Calculated properties

crystal; space group; method; remark; enthalpy of mixing ΔH_mix from the P3̄1m end members PbAs₂O₆ and PbSb₂O₆ [meV per atom]
PbSbAsO₆; P312, #149; PBEsol; doubtful: it includes the strain energy of another functional's geometry; 12.83